First-principles data

| formula | system | theory | remark | C 1s core ionization energy (relative to the vacuum level of the surface with no adsorbate, calibrated using one experimental peak) [eV] |
|---|---|---|---|---|
| amorphous SiO2 bearing 4.1 fluorine atoms per square nanometer | C atom (in C4H8O; bonded to H, O and C, and to O of the surface) of reacted butanal (inserted into a surface Si-O bond), θ = 0.69 nm⁻² | HSE06 ΔSCF on r²SCAN+rVV10 geometries | its lab check passed, but had no case like this; one small patch, and a learned potential made the glass; the surface is metastable, as it has a lower form; other products may be lower | 294.33 |
| (-111)-oriented monoclinic HfO2 after surface hydroxylation (2.3 × 10¹⁴ terminal and 2.3 × 10¹⁴ bridging OH groups/cm²) | C atom (bonded to 3 H and C) of intact adsorbed EtOH, θ = 0.76 nm⁻² | HSE06 ΔSCF on r²SCAN+rVV10 geometries | its lab check passed, but had no case like this | 290.39 |